Simulation summary

Q: What does CHGNet 0.3.0 (machine-learned potential) give for hexagonal Ba<sub>2</sub>CuAu [P6<sub>3</sub>/mmc] (+1.5% uniaxial strain along [1-100])?
A: The E(ε) − E(0) is 0.508 meV atom⁻¹ and the uniaxial stress (+ tensile, − compressive) is 0.270 GPa.

Q: What does GGA-PBEsol give for rhombohedral In<sub>5</sub>As<sub>2</sub>Sb<sub>3</sub> [R3m] (+0.75% biaxial strain in the (11-20) plane)?
A: The E(ε) − E(0) is 0.884 meV atom⁻¹ and the mean in-plane stress σ<sub>∥</sub> (positive = tensile) is 0.607 GPa.

Q: What does GGA-PBEsol give for In2AlNAs2 [I-4m2] (+0.5% biaxial strain in the (001) plane)?
A: The E(ε) − E(0) is 0.319 meV atom⁻¹ and the mean in-plane stress σ<sub>∥</sub> (positive = tensile) is 0.510 GPa.

Q: What does PET-OMAD-S (machine-learned potential) give for tetragonal CuIn<sub>3</sub>Sb<sub>2</sub>Te<sub>2</sub> [P-4m2] (-3% uniaxial strain along [100], other dimensions held)?
A: The E(ε) − E(0) is 7.114 meV atom⁻¹ and the uniaxial stress (+ tensile, − compressive) is -2.395 GPa.

Q: What does r²SCAN give for BCT-ZnO (+1.6% uniaxial strain along [001])?
A: The E(ε) − E(0) is 1.169 meV atom⁻¹ and the uniaxial stress (+ tensile, − compressive) is 1.804 GPa.

Task: estimate the PET-OMAD-S (machine-learned potential) result for AgCu8 [I4/mmm] (+0.8% biaxial strain in the (001) plane).
Answer: E(ε) − E(0) 0.373 meV atom⁻¹ and mean in-plane stress σ<sub>∥</sub> (positive = tensile) 0.611 GPa

Q: What does r2SCAN+rVV10+SOC give for trigonal ZrPtS<sub>3</sub>Te [P3m1] (+0.5% biaxial strain in the (0001) plane)?
A: The E(ε) − E(0) is 0.540 meV atom⁻¹ and the mean in-plane stress σ<sub>∥</sub> (positive = tensile) is 0.791 GPa.

Task: estimate the r2SCAN+D3(BJ) result for monoclinic ZrSe<sub>3</sub> [P2<sub>1</sub>/m] (+2% uniaxial strain along [010], other dimensions held).
Answer: E(ε) − E(0) 3.824 meV atom⁻¹ and uniaxial stress (+ tensile, − compressive) 2.505 GPa

Task: estimate the PET-OMat-S (machine-learned potential) result for Pt2B [P63/mmc] (+1.5% biaxial strain in the (0001) plane).
Answer: E(ε) − E(0) 3.994 meV atom⁻¹ and mean in-plane stress σ<sub>∥</sub> (positive = tensile) 3.327 GPa

Q: What does GGA-PBEsol give for NaYO2 [P63/mmc] (-2% uniaxial strain along [11-20])?
A: The E(ε) − E(0) is 3.653 meV atom⁻¹ and the uniaxial stress (+ tensile, − compressive) is -4.252 GPa.

Task: estimate the r2SCAN+SOC result for hexagonal WN<sub>2</sub> [P-6m2] (+2.4% biaxial strain in the (10-10) plane).
Answer: E(ε) − E(0) 30.19 meV atom⁻¹ and mean in-plane stress σ<sub>∥</sub> (positive = tensile) 20.03 GPa

Q: What does r²SCAN give for monoclinic Y<sub>4</sub>Te<sub>3</sub>S<sub>4</sub> [C2/m] (+1.2% shear strain between [100] and [010])?
A: The E(ε) − E(0) is 0.301 meV atom⁻¹ and the shear component of the stress tensor is 0.288 GPa.

Task: estimate the r²SCAN result for orthorhombic LiGaSSe [I2<sub>1</sub>2<sub>1</sub>2<sub>1</sub>] (-3% biaxial strain in the (010) plane, other dimensions held).
Answer: E(ε) − E(0) 12.89 meV atom⁻¹ and mean in-plane stress σ<sub>∥</sub> (positive = tensile) -3.402 GPa

Q: What does PBE0 give for BaCu2GeSe4 [I222] (+1.5% biaxial strain in the (001) plane)?
A: The E(ε) − E(0) is 2.427 meV atom⁻¹ and the mean in-plane stress σ<sub>∥</sub> (positive = tensile) is 0.978 GPa.

Q: What does r²SCAN give for tetragonal KAuSe<sub>2</sub> [P4/mbm] (-2% biaxial strain in the (100) plane)?
A: The E(ε) − E(0) is 4.787 meV atom⁻¹ and the mean in-plane stress σ<sub>∥</sub> (positive = tensile) is -1.398 GPa.

Task: estimate the r2SCAN+rVV10 result for monoclinic Ge<sub>5</sub>Si<sub>3</sub> [Pm] (+2.4% biaxial strain in the (001) plane).
Answer: E(ε) − E(0) 14.79 meV atom⁻¹ and mean in-plane stress σ<sub>∥</sub> (positive = tensile) 4.405 GPa

Task: estimate the rev-vdW-DF2 result for monoclinic BaSr<sub>2</sub>CaSe<sub>4</sub> [P2/m] (-3% uniaxial strain along [100]).
Answer: E(ε) − E(0) 5.407 meV atom⁻¹ and uniaxial stress (+ tensile, − compressive) -1.802 GPa

Task: estimate the rigid-ion Morse (force field) result for Zn2SiO4-III [Pnma] (+0.5% biaxial strain in the (010) plane).
Answer: E(ε) − E(0) 0.216 meV atom⁻¹ and mean in-plane stress σ<sub>∥</sub> (positive = tensile) 0.583 GPa

Task: estimate the GGA-PBEsol result for rhombohedral MgIn<sub>2</sub>HfO<sub>6</sub> [R3] (-1.5% uniaxial strain along [11-20]).
Answer: E(ε) − E(0) 1.629 meV atom⁻¹ and uniaxial stress (+ tensile, − compressive) -2.843 GPa

Q: What does GGA-PBEsol give for delafossite CuAlO2 [R-3m] (+1% uniaxial strain along [0001])?
A: The E(ε) − E(0) is 1.550 meV atom⁻¹ and the uniaxial stress (+ tensile, − compressive) is 5.232 GPa.

Q: What does GGA-PBEsol give for magnetite (Fe3O4) [Fd-3m] (+3% uniaxial strain along [001]) (remark: doubtful)?
A: The E(ε) − E(0) is 2.603 meV atom⁻¹ and the uniaxial stress (+ tensile, − compressive) is 3.334 GPa.

Q: What does SevenNet-l3i5 (machine-learned potential) give for KZn2BO3Cl2 [R32] (+1.5% biaxial strain in the (0001) plane)?
A: The E(ε) − E(0) is 2.908 meV atom⁻¹ and the mean in-plane stress σ<sub>∥</sub> (positive = tensile) is 1.448 GPa.

Q: What does BEEF-vdW give for cubic inverse perovskite Ca<sub>3</sub>GeO (+0.75% uniaxial strain along [001])?
A: The E(ε) − E(0) is 0.356 meV atom⁻¹ and the uniaxial stress (+ tensile, − compressive) is 0.777 GPa.

Q: What does GGA-PBEsol give for ScInAl2N4 [P2/m] (+1% biaxial strain in the (001) plane)?
A: The E(ε) − E(0) is 3.066 meV atom⁻¹ and the mean in-plane stress σ<sub>∥</sub> (positive = tensile) is 5.082 GPa.

Task: estimate the PET-OMat-S (machine-learned potential) result for HP-Bi<sub>2</sub>O<sub>3</sub> [P31c] (+1.6% biaxial strain in the (0001) plane).
Answer: E(ε) − E(0) 2.055 meV atom⁻¹ and mean in-plane stress σ<sub>∥</sub> (positive = tensile) 1.161 GPa

Task: estimate the rVV10 result for monoclinic SrCaBi<sub>4</sub>O<sub>8</sub> [Cm] (+2.4% biaxial strain in the (100) plane, other dimensions held).
Answer: E(ε) − E(0) 6.208 meV atom⁻¹ and mean in-plane stress σ<sub>∥</sub> (positive = tensile) 2.203 GPa

Task: estimate the r²SCAN result for sinoite (Si<sub>2</sub>N<sub>2</sub>O) (+1.6% biaxial strain in the (100) plane).
Answer: E(ε) − E(0) 5.724 meV atom⁻¹ and mean in-plane stress σ<sub>∥</sub> (positive = tensile) 4.825 GPa

Task: estimate the PET-MAD-S 1.6 (machine-learned potential) result for trigonal NbTi<sub>5</sub>C<sub>6</sub> [P-3m1] (+3% uniaxial strain along [0001], other dimensions held).
Answer: E(ε) − E(0) 12.93 meV atom⁻¹ and uniaxial stress (+ tensile, − compressive) 13.26 GPa

Q: What does r²SCAN give for monoclinic InAl<sub>3</sub>Sb<sub>2</sub>As<sub>2</sub> [Cm] (+1.6% biaxial strain in the (010) plane, other dimensions held)?
A: The E(ε) − E(0) is 6.140 meV atom⁻¹ and the mean in-plane stress σ<sub>∥</sub> (positive = tensile) is 2.171 GPa.

Q: What does PET-OMat-S (machine-learned potential) give for tetragonal Ba<sub>3</sub>CaSe<sub>4</sub> [P4/mmm] (-1.5% uniaxial strain along [110])?
A: The E(ε) − E(0) is 2.073 meV atom⁻¹ and the uniaxial stress (+ tensile, − compressive) is -1.300 GPa.

Q: What does GGA-PBEsol give for monoclinic Ba<sub>3</sub>MoO<sub>6</sub> [C2/m] (+2% biaxial strain in the (010) plane, other dimensions held)?
A: The E(ε) − E(0) is 8.931 meV atom⁻¹ and the mean in-plane stress σ<sub>∥</sub> (positive = tensile) is 4.083 GPa.

Task: estimate the r²SCAN result for Li4CuNBrCl [Imm2] (-0.5% biaxial strain in the (010) plane).
Answer: E(ε) − E(0) 0.298 meV atom⁻¹ and mean in-plane stress σ<sub>∥</sub> (positive = tensile) -0.592 GPa